First-principles data

A neutral interstitial H atom in TiMoPd2Si4 (No. 123) (32-atom supercell) was studied in DFT (PBEsol), where its largest shift of a host atom equals 0.307 Å. Within DFT (PBEsol), a neutral Ge interstitial in ordered Ge0.25Si0.75 (No. 160) (in-plane biaxial strain of +1%, (0001) orientation (pseudocubic {111}), 52-atom simulation cell) is found to have a largest shift of a host atom of 0.165 Å. A neutral O interstitial in MnInAlO4 (No. 74) (28-atom supercell) was studied in DFT (PBEsol) (remark: not the ground state), where its largest shift of a host atom equals 0.825 Å. Within DFT (PBE), a neutral Al interstitial in NiAl4 (No. 166) (35-atom supercell) is found to have a largest shift of a host atom of 2.447 Å. A neutral N interstitial in ScInAlN3 (No. 156) (24-atom supercell) was studied in DFT (PBE), where its largest shift of a host atom equals 0.568 Å. A neutral O interstitial in NiO (nickel oxide) (No. 166) (28-atom supercell) was studied in DFT (PBE), where its largest shift of a host atom equals 0.704 Å. A neutral H interstitial in AgTaO3 (R-3c) (30-atom cell) was studied in DFT (PBE), where its largest shift of a host atom equals 0.264 Å. A neutral N vacancy defect (site 6 of 6) in In5AlN6 (No. 156) (36-atom supercell) was studied in DFT (PBEsol), where its largest shift of a host atom equals 0.166 Å. A neutral interstitial Li atom in tetragonal hafnium oxide (24-atom supercell) was studied in DFT (PBEsol), where its largest shift of a host atom equals 0.223 Å. A neutral interstitial H atom in MoN (molybdenum mononitride) (No. 194) (32-atom supercell) was studied in DFT (PBE), where its largest shift of a host atom equals 0.093 Å. Within DFT (PBEsol), a neutral Br-on-I antisite in CsCaI2Br (Pmmm) (30-atom cell) is found to have a largest shift of a host atom of 0.113 Å. A neutral interstitial Li atom in α-cristobalite silica (No. 92) (24-atom supercell) was studied in r2SCAN meta-GGA, where its largest shift of a host atom equals 0.174 Å. Within DFT (PBEsol), a neutral interstitial N atom in YbC6 (No. 194) (56-atom supercell) is found to have a largest shift of a host atom of 0.388 Å. A neutral N interstitial in ScAlN2 (P3m1) (36-atom cell) was studied in DFT (PBEsol), where its largest shift of a host atom equals 0.732 Å. Within DFT (PBEsol), a neutral Al interstitial in Al4Sb3P (P-43m) (32-atom cell) is found to have a largest shift of a host atom of 0.198 Å. A neutral interstitial O atom in AlN (aluminum nitride) (No. 139) (biaxial ε∥ = -2% on (001), 32 atoms/cell) was studied in DFT (PBE), where its largest shift of a host atom equals 0.619 Å.